First-principles data

Calculations on interstitial F solute at the asymmetric 52.2° Σ75 (3 -4 0)/(2 -11 10) boundary in fcc Cu (site ranked 33 of 62 from the most stable by a learned potential, 1.04 solute atoms per nm²) with DFT-PBEsol (remark: not checked against measurements; the solute changed the boundary's structure) yield an impurity segregation energy from the most stable site in the copper bulk (negative if the impurity is bound) of -0.56 eV.